| crystal | symmetry | case | functional | calculated abs(Eg(G0W0) − 1.7 eV) [eV] |
|---|---|---|---|---|
| rhombohedral Cs4BeSb2 | R-3m | - | derived from G₀W₀@r²SCAN | 0.52 |
| hexagonal BaNb2WSe6 | P-62m | start: r²SCAN | derived from G₀W₀@r²SCAN | 0.14 |
| orthorhombic Sr3SiI2 | Immm | - | derived from G₀W₀@r²SCAN | 0.93 |